Simulation summary

According to r2SCAN meta-GGA, Zr5Ga2Ge (I4/mcm, #140) has a cell volume per atom of 20.2 Å^3/atom.

At the r2SCAN meta-GGA level, HfZrN2 (P63/mmc, #194) shows a modulus of elasticity in shear of 189 GPa, an elastic modulus of 457 GPa, a Poisson's ratio ν of 0.21, a mass density of 10.4 g cm⁻³, a hydrostatic bulk modulus of 263 GPa and a universal anisotropy index (5G_V/G_R + K_V/K_R − 6) of 0.01.

At the r2SCAN meta-GGA level, HoRu2SiC (Cmcm, #63) shows a modulus of elasticity in shear of 83.5 GPa, an elastic modulus of 220 GPa, a Poisson's ratio ν of 0.32, a mass density of 9.14 g cm⁻³, a hydrostatic bulk modulus of 197 GPa and a universal anisotropy index (5G_V/G_R + K_V/K_R − 6) of 0.33.

At the r2SCAN+rVV10 shifted to the HSE06 gap level, Cs2AgAlCl6 (P-3m1, #164) shows an ordinary-ray index of refraction at a wavelength of 589 nm of 1.75 and a refractive index along the c axis at 589 nm of 1.78.

According to r2SCAN meta-GGA, Ti12PtAl3 (P4/mmm) has a logarithmic volume derivative of the magnetic moment of 14.3 and a hydrostatic bulk modulus of 119 GPa.

According to r2SCAN meta-GGA, Mg6IrGa2 (P-62m, #189) has a n(Ir 5d) per atom summed over filled states of 8.8, a centroid of the occupied Ir 5d PDOS (E_F = 0) of -2.26 eV, a n(Ga 4s) per atom summed over filled states of 1.7, a centroid of the occupied Ga 4s PDOS (E_F = 0) of -6.04 eV, a n(Ga 4p) per atom summed over filled states of 3.3 and a centroid of the occupied Ga 4p PDOS (E_F = 0) of -2.51 eV.

According to r2SCAN meta-GGA, Ba2PtAg (Amm2, #38) has a modulus of elasticity in shear of 15.5 GPa, an elastic modulus of 40.3 GPa, a Poisson's ratio ν of 0.30, a mass density of 7.41 g cm⁻³, a hydrostatic bulk modulus of 33.5 GPa and a universal anisotropy index (5G_V/G_R + K_V/K_R − 6) of 0.20.

At the r2SCAN meta-GGA level, Mg3(AsO4)2 (Cmce, #64) shows a cell volume per atom of 10.7 Å^3/atom.